{"compound": "amorphous InGaZnO4 of low density (5.24 g/cm³)", "system": "O atom (bonded to 1 In, 1 Ga and 1 Zn; 2.96 Å from the defect) at an O vacancy holding one H (charge -1; as H on metal; the missing O was bonded to 2 Ga and 1 Zn; nearest metals Zn at 1.5 Å, Ga at 1.7 Å, Ga at 2.1 Å, In at 3.3 Å and In at 3.8 Å)", "method": "r²SCAN", "remark": "not checked against measurements; a learned potential made the glass; metals trap two of the electrons, and in HSE06 such forms are almost never as stable as charge +1; without the cell's charged background, about 0.2 eV higher per unit of positive charge; with the core hole its sign may differ", "O 1s XPS binding energy shift (initial-state approximation) referenced to the mean of all O sites in the defect-free film [eV]": -0.09, "O 1s BE shift (initial state only, same atom, defective minus pristine) [eV]": 0.08}